{"formula": "amorphous InGaZnO4", "case": "Zn atom (bonded to 4 O and 1 H; to 4 O without the defect; 1.88 Å from the defect) at an O vacancy holding one H (charge -1; as H on metal; the missing O was bonded to 1 In, 1 Ga and 1 Zn; nearest metals Ga at 1.8 Å, Zn at 2.1 Å, In at 2.6 Å, Zn at 2.7 Å and Zn at 3.3 Å)", "xc": "LAK on r2SCAN geometries", "remark": "such values missed their lab check; a learned potential made the glass; it may ionize in a larger cell; metals trap two of the electrons, and in HSE06 such forms are almost never as stable as charge +1; includes a lasting rearrangement of the glass", "⁶⁷Zn NMR quadrupolar coupling parameter C_Q [MHz]": 31.7}